Simulation summary

Calculations on trigonal V6NiP (P3, no. 143) with r2SCAN+rVV10 (remark: doubtful: it includes the strain energy of another functional's geometry) yield an energy relative to the Pm-3 ordering of -17.19 meV/atom. Calculations on trigonal Ti6PdSn (P-3, no. 147) with HSEsol (remark: doubtful: it includes the strain energy of another functional's geometry) yield an energy relative to the Pm-3 ordering of -17.19 meV/atom.